tetragonal HfO2, (100) facet, 7.1 Å thin film by r²SCAN (remark: doubtful: the cells may differ in a second way, such as a distortion that only some of them made, so their differences needn't come from the stated change) => ionization energy 6.12 eV
PbLiCsSe2, thin film exposing the (001) face, ca. 10 Å thick, in the ordered crystal's own setting by r²SCAN => ionization energy 3.95 eV